Simulation summary

| Crystal | Space group | Case | Functional | Remark | Result | observed |
|---|---|---|---|---|---|---|
| orthorhombic NaGe2N3 | Cmc2_1, orthorhombic | - | an independent-particle absorption spectrum (r2SCAN, shifted to HSE06's gap) | - | IPA optical dielectric constant 4.34; V-number 29.5; polarization-dependent absorption edge shift 0.42 eV; calculated offset of the absorption edge above Eg 0.19 eV | - |
| tetragonal Rb2TlPo6 | P4/mmm, tetragonal | - | r2SCAN+rVV10, from the optical spectrum | - | Drude plasma energy ħω_p 6.65 eV | - |
| triclinic LiCa3NbN4 | P-1, triclinic | - | DFT-HSE06 | - | calculated band gap Eg 3.14 eV | - |
| LaHoO2Te | I4mm | - | r2SCAN, from the elastic constants | - | polycrystalline P-wave velocity VP 4.07 km/s; polycrystalline shear wave velocity vs 2.09 km/s; Debye temperature θD calculated from elastic constants 242 K | - |
| triclinic HgReO4 | P-1, triclinic | - | G0W0 with spin-orbit coupling | - | calculated band gap Eg 4.21 eV | - |
| monoclinic Cu2SiS3 | Cc, monoclinic | - | r2SCAN+rVV10 with independent particles and HSE06's gap, where absorption reaches 1 per μm | - | absorption onset (α = 1 μm⁻¹) 2.63 eV | - |
| rhombohedral LiSn(CN2)N | R3m, rhombohedral | - | DFT-r2SCAN | - | V/N 11.6 Å³/atom | - |
| cubic Pt4Al4Si3 | P-43m, cubic | - | DFT-r2SCAN | - | net magnetic moment μ 0.00 μB per atom | - |
| monoclinic CdSb7As | Cm, monoclinic | wavelength: 633, thickness: 10 | r2SCAN+rVV10 | - | chroma C* 5; integrated solar absorptance A_sol of an optically flat surface 34 %; T_vis (daylight, 10 nm thick film) 10 %; hyperbolic window width ΔE 0.00 eV; reflectance difference between polarizations at 633 nm 11 points; average C_abs/V of a small sphere in water (λ = 400–700 nm) 7.3 μm² per μm³ | - |
| monoclinic DyTaO4 | P2/c, monoclinic | - | DFT-r2SCAN | - | r2SCAN-BTE phonon thermal conductivity at room temperature, maximised over all directions 8.88 W/mK; r2SCAN BTE mean free path Λ50 at 50% thermal conductivity accumulation at room temperature 30.0 nm; isotope-pure κph at room temperature, averaged over directions (BTE, r2SCAN) 7.08 W/mK; 4ph scattering rate Γ_4ph normalised by the total rate for heat-carrying modes at room temperature (BTE with r2SCAN force constants) 4 % | - |
| NaPd4InSi | P4/mmm | - | DFT-PBEsol | - | intrinsic resistivity at 300 K 6.5 μΩ·cm | - |
| trigonal CaZn2As2 | P-3m1, trigonal | - | DFT-r2SCAN | - | net magnetic moment μ 0.00 μB per atom | - |
| rhombohedral Bi2SeS2 | R-3m, rhombohedral | - | r2SCAN+rVV10 | without LO-TO splitting | highest phonon wavenumber at q = 0 (without LO–TO splitting) 260 1/cm | - |
| orthorhombic K2P3 | Fmmm, orthorhombic | - | DFT-HSE06 | - | calculated band gap Eg 1.28 eV | - |
| tetragonal YbPd2Ge2 | I4/mmm, tetragonal | - | DFT-r2SCAN | - | intrinsic resistivity at 300 K 27.3 μΩ·cm | - |
| tetragonal LiCaSnN | I4mm, tetragonal | - | DFT-r2SCAN | - | E_f -0.68 eV atom⁻¹ | - |
| cubic ZrTc2 | Fd-3m, cubic | - | PBEsol with the coupling to phonons | - | Sommerfeld coefficient 22.20 mJ/(mol K²) | - |
| hexagonal KBH4 | P6_3mc, hexagonal | - | DFT-r2SCAN | - | E_f -0.44 eV atom⁻¹ | KBH4 (Fm-3m): formation enthalpy -54.4 kcal/mol (298 K, solution calorimetry) |
| AuGa2 | Fm-3m | - | r2SCAN, for the best-conducting or the mean polarisation | - | lowest plasmon energy (best-conducting or mean polarization) 14.73 eV | - |
| tetragonal SrMnSbF | P4/nmm, tetragonal | - | DFT-r2SCAN | or more | effective hole mass mh* along the direction of largest mass 50 m_0 | - |
| ZrBeSi | I41md | - | DFT-PBEsol | - | resistivity of a square wire of width 8 nm at room temperature 87.5 μΩ·cm | - |
| monoclinic Na3YCl6 | P2_1/c, monoclinic | - | DFT-r2SCAN | - | D_calc 2.46 g/cm^3; decomposition energy (negative if stable) 8 meV per atom; cohesive energy 3.83 eV atom⁻¹ | - |
| hexagonal YNiIn | P-62m, hexagonal | - | DFT-r2SCAN | - | V/N 20.0 Å³/atom | - |
| monoclinic LiSc(CN2)2 | C2/m, monoclinic | - | DFT-HSE06 | - | static dielectric constant κ 13.7 | - |